Computed values

In0.9375Al0.0625As0.75Sb0.25/AlAs0.25Sb0.75 on GaSb(001) by HSE06 + SOC -> conduction band lineup (AlAs0.25Sb0.75 measured from In0.9375Al0.0625As0.75Sb0.25) 1.073 eV, valence band lineup (In0.9375Al0.0625As0.75Sb0.25 measured from AlAs0.25Sb0.75) 0.132 eV, theoretical band gap Eg of In0.9375Al0.0625As0.75Sb0.25 0.175 eV, theoretical band gap Eg of AlAs0.25Sb0.75 1.380 eV